Within DFT (r2SCAN), AgGa6 in P4/mmm is found to have a volume-normalized absorption cross section of a small nanosphere in water (400–700 nm) of 4.7 μm²/μm³ and a volume-normalized absorption cross section of a small nanosphere in water (700–1350 nm) of 1.9 μm²/μm³.
Hf$_{6}$C in P-31m was studied in DFT (r2SCAN), where its volume-normalized absorption cross section of a small nanosphere in water (400–700 nm) equals 14 μm²/μm³ and its volume-normalized absorption cross section of a small nanosphere in water (700–1350 nm) equals 5.1 μm²/μm³.
Ca$_{4}$Au$_{9}$Al$_{13}$ in P-6m2 was studied in DFT (r2SCAN), where its volume-normalized absorption cross section of a small nanosphere in water (400–700 nm) equals 21 μm²/μm³ and its volume-normalized absorption cross section of a small nanosphere in water (700–1350 nm) equals 3.6 μm²/μm³.
Sr$_{2}$Au$_{4}$InSi$_{3}$ in P-4m2 was studied in DFT (r2SCAN), where its volume-normalized absorption cross section of a small nanosphere in water (400–700 nm) equals 22 μm²/μm³ and its volume-normalized absorption cross section of a small nanosphere in water (700–1350 nm) equals 7.1 μm²/μm³.
Within DFT (r2SCAN), ScTiRh$_{4}$Al$_{2}$ in P4/mmm is found to have a volume-normalized absorption cross section of a small nanosphere in water (400–700 nm) of 11 μm²/μm³ and a volume-normalized absorption cross section of a small nanosphere in water (700–1350 nm) of 4.2 μm²/μm³.
Sc$_{2}$MgC in P6$_{3}$/mmc was studied in DFT (r2SCAN), where its volume-normalized absorption cross section of a small nanosphere in water (400–700 nm) equals 27 μm²/μm³ and its volume-normalized absorption cross section of a small nanosphere in water (700–1350 nm) equals 7.7 μm²/μm³.
Within DFT (r2SCAN), LaRhPdSnAs in P4/nmm is found to have a volume-normalized absorption cross section of a small nanosphere in water (400–700 nm) of 21 μm²/μm³ and a volume-normalized absorption cross section of a small nanosphere in water (700–1350 nm) of 7.8 μm²/μm³.
Within DFT (r2SCAN), Ca$_{2}$Pd$_{3}$P$_{4}$ in I4/mmm is found to have a volume-normalized absorption cross section of a small nanosphere in water (400–700 nm) of 30 μm²/μm³ and a volume-normalized absorption cross section of a small nanosphere in water (700–1350 nm) of 5.8 μm²/μm³.
La$_{2}$Zn$_{3}$In$_{5}$ in Ibam was studied in DFT (r2SCAN), where its volume-normalized absorption cross section of a small nanosphere in water (400–700 nm) equals 12 μm²/μm³ and its volume-normalized absorption cross section of a small nanosphere in water (700–1350 nm) equals 4.2 μm²/μm³.
SrMnAgP in P4/nmm was studied in DFT (r2SCAN), where its volume-normalized absorption cross section of a small nanosphere in water (400–700 nm) equals 22 μm²/μm³ and its volume-normalized absorption cross section of a small nanosphere in water (700–1350 nm) equals 11 μm²/μm³.
Ag5Pb2O6 in P-31m was studied in DFT (r2SCAN), where its volume-normalized absorption cross section of a small nanosphere in water (400–700 nm) equals 9.8 μm²/μm³ and its volume-normalized absorption cross section of a small nanosphere in water (700–1350 nm) equals 2.6 μm²/μm³.
Y$_{2}$Rh$_{2}$Sn$_{3}$ in C2/m was studied in DFT (r2SCAN), where its volume-normalized absorption cross section of a small nanosphere in water (400–700 nm) equals 17 μm²/μm³ and its volume-normalized absorption cross section of a small nanosphere in water (700–1350 nm) equals 5.7 μm²/μm³.
Sc$_{6}$GeAs$_{2}$Te$_{3}$ in C2/m was studied in DFT (r2SCAN), where its volume-normalized absorption cross section of a small nanosphere in water (400–700 nm) equals 13 μm²/μm³ and its volume-normalized absorption cross section of a small nanosphere in water (700–1350 nm) equals 6.1 μm²/μm³.
Ti$_{6}$CN$_{3}$ in P2$_{1}$/m was studied in DFT (r2SCAN), where its volume-normalized absorption cross section of a small nanosphere in water (400–700 nm) equals 15 μm²/μm³ and its volume-normalized absorption cross section of a small nanosphere in water (700–1350 nm) equals 5.0 μm²/μm³.
Within DFT (r2SCAN), Sr2Pd3Zn2 in C2/m is found to have a volume-normalized absorption cross section of a small nanosphere in water (400–700 nm) of 27 μm²/μm³ and a volume-normalized absorption cross section of a small nanosphere in water (700–1350 nm) of 7.5 μm²/μm³.
In3Ga4Ge2 in P-62m was studied in DFT (r2SCAN), where its volume-normalized absorption cross section of a small nanosphere in water (400–700 nm) equals 4.3 μm²/μm³ and its volume-normalized absorption cross section of a small nanosphere in water (700–1350 nm) equals 1.5 μm²/μm³.
TiRh$_{2}$ in Cmmm was studied in DFT (r2SCAN), where its volume-normalized absorption cross section of a small nanosphere in water (400–700 nm) equals 7.5 μm²/μm³ and its volume-normalized absorption cross section of a small nanosphere in water (700–1350 nm) equals 3.1 μm²/μm³.
BaCa2Zn3 in P4/mmm was studied in DFT (r2SCAN), where its volume-normalized absorption cross section of a small nanosphere in water (400–700 nm) equals 33 μm²/μm³ and its volume-normalized absorption cross section of a small nanosphere in water (700–1350 nm) equals 6.4 μm²/μm³.
Within DFT (r2SCAN), Ba$_{2}$Pd$_{3}$Au in R-3m is found to have a volume-normalized absorption cross section of a small nanosphere in water (400–700 nm) of 16 μm²/μm³ and a volume-normalized absorption cross section of a small nanosphere in water (700–1350 nm) of 6.0 μm²/μm³.
ZrRu$_{2}$Si$_{2}$ in I4/mmm was studied in DFT (r2SCAN), where its volume-normalized absorption cross section of a small nanosphere in water (400–700 nm) equals 15 μm²/μm³ and its volume-normalized absorption cross section of a small nanosphere in water (700–1350 nm) equals 6.8 μm²/μm³.
Within DFT (r2SCAN), HoPt$_{4}$In in F-43m is found to have a volume-normalized absorption cross section of a small nanosphere in water (400–700 nm) of 12 μm²/μm³ and a volume-normalized absorption cross section of a small nanosphere in water (700–1350 nm) of 4.6 μm²/μm³.
Within DFT (r2SCAN), Sr2Ag3Zn4Ga in P-4m2 is found to have a volume-normalized absorption cross section of a small nanosphere in water (400–700 nm) of 22 μm²/μm³ and a volume-normalized absorption cross section of a small nanosphere in water (700–1350 nm) of 3.5 μm²/μm³.
Within DFT (r2SCAN), LaNiCu2 in Cmcm is found to have a volume-normalized absorption cross section of a small nanosphere in water (400–700 nm) of 17 μm²/μm³ and a volume-normalized absorption cross section of a small nanosphere in water (700–1350 nm) of 5.9 μm²/μm³.
LaMgB in Cmcm was studied in DFT (r2SCAN), where its volume-normalized absorption cross section of a small nanosphere in water (400–700 nm) equals 22 μm²/μm³ and its volume-normalized absorption cross section of a small nanosphere in water (700–1350 nm) equals 5.1 μm²/μm³.
Within DFT (r2SCAN), CaNi3Ge2 in P63/mmc is found to have a volume-normalized absorption cross section of a small nanosphere in water (400–700 nm) of 26 μm²/μm³ and a volume-normalized absorption cross section of a small nanosphere in water (700–1350 nm) of 5.3 μm²/μm³.
potassium ytterbium selenide in R-3m was studied in r2SCAN+rVV10, where its volume-normalized absorption cross section of a small nanosphere in water (400–700 nm) equals 2.3 μm²/μm³ and its volume-normalized absorption cross section of a small nanosphere in water (700–1350 nm) equals 7.3 μm²/μm³.
CaSc$_{4}$Au$_{5}$ in P4/mmm was studied in DFT (r2SCAN), where its volume-normalized absorption cross section of a small nanosphere in water (400–700 nm) equals 28 μm²/μm³ and its volume-normalized absorption cross section of a small nanosphere in water (700–1350 nm) equals 8.0 μm²/μm³.
Within DFT (r2SCAN), Mn$_{5}$Fe$_{3}$ in Cmmm is found to have a volume-normalized absorption cross section of a small nanosphere in water (400–700 nm) of 11 μm²/μm³ and a volume-normalized absorption cross section of a small nanosphere in water (700–1350 nm) of 3.0 μm²/μm³.
LaScTiIr$_{2}$ in I-4m2 was studied in DFT (r2SCAN), where its volume-normalized absorption cross section of a small nanosphere in water (400–700 nm) equals 13 μm²/μm³ and its volume-normalized absorption cross section of a small nanosphere in water (700–1350 nm) equals 5.6 μm²/μm³.
Within DFT (r2SCAN), ScCuZn$_{4}$ in Pmma is found to have a volume-normalized absorption cross section of a small nanosphere in water (400–700 nm) of 15 μm²/μm³ and a volume-normalized absorption cross section of a small nanosphere in water (700–1350 nm) of 5.1 μm²/μm³.
Within DFT (r2SCAN), ordered Ta$_{0.3}$Nb$_{0.7}$ in C2/m is found to have a volume-normalized absorption cross section of a small nanosphere in water (400–700 nm) of 14 μm²/μm³ and a volume-normalized absorption cross section of a small nanosphere in water (700–1350 nm) of 4.5 μm²/μm³.
Y$_{2}$SnS in R3m was studied in DFT (r2SCAN), where its volume-normalized absorption cross section of a small nanosphere in water (400–700 nm) equals 22 μm²/μm³ and its volume-normalized absorption cross section of a small nanosphere in water (700–1350 nm) equals 5.8 μm²/μm³.